Simulation summary

When decomposition of adsorbed SiClOCH(CH₃)₂ to adsorbed CH₃CH(CH₃)O and adsorbed SiCl on Si/Ti-terminated Ti₅Si₃(0001) is calculated with RPBE//rev-vdW-DF2 (remark: the program warned about an electronic state; the barrier may be too low, as DFT didn't follow the whole path), the E_a from the adsorbed reactant is 0.49 eV.
When the reaction Ru(C2H5)Cp(CO)2* + O* → Ru(C2H5)(CO)2* + cyclo[CH(O)CHCHCHCH]* on Ru(10-11) is calculated with harmonic transition-state theory on rev-vdW-DF2 (remark: this method missed its lab check on barriers; the saddle is only one stage's, and another may be higher; the barrier may be far too high, as the path may not begin at the reactant's lowest pose; DFT didn't follow the whole path), the base-10 logarithm of the per-site forward rate constant in s⁻¹ at 200 °C and unit coverages is -1.7, the base-10 logarithm of the per-site forward rate constant in s⁻¹ at 300 °C and unit coverages is 0.8, the base-10 logarithm of the per-site forward rate constant in s⁻¹ at 400 °C and unit coverages is 2.6 and the log10 of the reverse reaction rate per site in s⁻¹ at unit coverages and 300 °C is -1.4.
When cyclo[C(CH₃)(SiCl₃)CHCHCHCH]* on ZrSi₂(021), Si termination, indexed with c < a < b is calculated with detailed balance with unit sticking on optB88-vdW//rev-vdW-DF2 (remark: the same calculation in rev-vdW-DF2 missed its lab check on binding energies), the desorption rate constant at 200 °C, log10(k/s⁻¹) is 6.6, the desorption rate constant at 300 °C, log10(k/s⁻¹) is 8.7 and the desorption rate constant at 400 °C, log10(k/s⁻¹) is 10.2.
We ran G₀W₀@r2SCAN + r2SCAN relaxation energies on S on the O site (SO) in C-type lanthanum oxide (remark: r2SCAN misplaces the host's 4f levels; an unsure finite-size correction; the host's gap may be too narrow; not converged with the cell's size; not checked against measurements) and found that its (6+/2+) thermodynamic transition level above the valence band edge is 1.20 eV.
When the aqueous cleavage of the Si-O bond of Si(OH)F2-OSiH3 (a cluster model of SiO2) by HF (2 further explicit waters, etchant at 1 mol/L, associative path) is calculated with PBE0-D3(BJ)/SMD//B3LYP-D4 (remark: this method missed its lab check), the Gibbs free energy of the reactant complex relative to the separated reactants at 25 °C is 15.0 kJ mol⁻¹, the ΔG at 25 °C from the separated reactants to the first transition state (Si–F bond formation with hydrogen transfer) is 38.6 kJ mol⁻¹, the G_rel of the 1st intermediate (adduct, T = 25 °C, referenced to separated reactants) is 19.5 kJ mol⁻¹, the ΔG of the second intermediate vs. separated reactants (adduct, 25 °C) is 30.0 kJ mol⁻¹, the ΔG(separated reactants → Si-O cleavage TS3) at 25 °C is 38.8 kJ mol⁻¹ and the ΔG of the product complex vs. separated reactants (25 °C) is 29.7 kJ mol⁻¹.
When the reaction Ir(cyclo[CCH2CH2CHCHCH2CH2CH])* → Ir* + cyclo[CCH2CH2CHCHCH2CH2CH]* on Ir(211) precovered with 3.7 O per nm² (1.09 nm² cell) is calculated with rev-vdW-DF2 (remark: this method puts whole depositions too far uphill), the energy change of the surface reaction, each species adsorbed on its own is 0.98 eV.
We ran r2SCAN with HSE06 band edges + a polaron self-interaction correction on Br on the O site (BrO) in zeta-niobium pentoxide (4e Wyckoff site, 2 Nb neighbours, mean distance 1.93 Å) (remark: the host's gap is unsure; this method missed its lab check) and found that its (+/0) thermodynamic transition level above the valence band edge is 3.73 eV and its (+/0) thermodynamic transition level below the conduction band edge is 0.33 eV.
When the S–vacancy complex (SC–VSi) in 4H-silicon carbide (4H polytype, charge +1, spin 3/2, on the hexagonal site of Si and the quasi-cubic site of C, about Cs symmetry, nucleus: C with 3 Si at 1.84 to 1.85 Å, with the most spin, mean of 3 alike) is calculated with DD-PBE0 on HSE06 geometries (remark: a state with opposed spins is lower; the ground state is unsure), the A_iso(¹³C) is 31.8 MHz, the ¹³C anisotropic hyperfine parameter b (A∥ = a + 2b) is 20.8 MHz and the spin density integrated over the atom's Voronoi cell is 0.724 electrons.
When Sn on Si's site next to interstitial Li in alpha-quartz SiO2 (P3221) (in its lowest form at each charge) is calculated with r²SCAN (remark: the supercell may bias an open shell's anisotropy; not checked against measurements), the strain derivative of the formation energy in charge state 0 under tensile biaxial strain in the (001) plane is -151 meV/%, the strain derivative of the defect formation energy for uniaxial stress along [100] (tensile strain positive), charge state 0, minimum over defect orientations is -96 meV/% and the strain derivative of the defect formation energy for uniaxial stress along [100] (tensile strain positive), charge state 0, maximum over defect orientations is -28 meV/%.
We ran r²SCAN on tungsten carbide (P6̄m2) (WC structure, under uniaxial tensile stress along [0001]) (remark: past the first instability in r2SCAN) and found that its interatomic distance of the most elongated W-C neighbor pair at 30% strain in tension is 2.446 Å, its interatomic distance of the most elongated W-C neighbor pair at 32.5% strain in tension is 2.469 Å and its interatomic distance of the most elongated W-C neighbor pair at 35% strain in tension is 2.491 Å.
We ran rev-vdW-DF2 on the elementary step *SiOC(CH₃)(CHC(CH₃)(O)) → *acac + *Si over Rh(100) (acac: acetylacetonate) (remark: this method missed its lab check; the barrier may be too low, as DFT didn't follow the whole path) and found that its E_a from the adsorbed reactant is 0.50 eV.
We ran LAK with a full core hole on r2SCAN geometries on an O atom (neighbours Ga at 1.79 Å (which has 4 O), Ga at 1.82 Å (4 O), Zn at 2.10 Å (5 O); 3.01 Å from the defect) at an O vacancy (charge +2; the missing O was bonded to 3 Ga; nearest metals Ga at 2.0 Å, Ga at 2.5 Å, Ga at 3.1 Å, Ga at 3.5 Å and Ga at 3.5 Å) in a-Ga-Zn-O (cation ratio Ga:Zn = 2:1) (broadened by 1 eV, energy scale aligned to the experimental peak of ZnO) (remark: not checked against measurements; a learned potential made the glass) and found that its peak absorption cross section at the oxygen K edge (1st peak out of 3) is 0.98 Mb, its peak absorption cross section at the oxygen K edge (2nd peak out of 3) is 0.85 Mb and its O K-edge absorption cross section at the 3rd of 3 peaks is 0.34 Mb.